[HSE06@PBE] rhombohedral thallium arsenic selenide (space group R3m), (11-20) surface plane, 4.9 Å film: calculated band gap = 2.4 eV; vs experimental value: bulk Tl3AsSe3 (R3m): band gap 1.3 eV